{"compound": "Sc4AsSe4", "space_group": "I4/m", "method": "BEEF-vdW", "E_f [eV/atom]": -1.55}